Simulation summary

| Formula | Space group | Case | Theory | Remark | Result |
|---|---|---|---|---|---|
| ordered W0.5Mo0.5Pd2 | P4/mmm, tetragonal | - | WC | - | density of states within about 0.2 eV of the Fermi energy 0.746 states/eV per atom |
| Ag2HgGeS2TeSe | P1, triclinic | - | DFT (PBEsol) | - | lowest zone-centre optic mode frequency (negative when imaginary) 21.92 cm-1 |
| VIrGa | I4mm, tetragonal | - | DFT (PBEsol) | - | density of states within about 0.2 eV of the Fermi energy 0.771 states/eV per atom; Fermi velocity averaged over the Fermi surface 2.952 10⁵ m/s; shear modulus (VRH average) 96.78 GPa; Young's modulus E in the Hill approximation 252.9 GPa; elastic tensor component C11 393.8 GPa; elastic tensor component C12 107.7 GPa |
| Au2CuSbSe4 | I-42m, tetragonal | P = 2 GPa | r2SCAN meta-GGA | without LO-TO splitting | highest-frequency Γ mode without LO–TO splitting 199 cm-1 |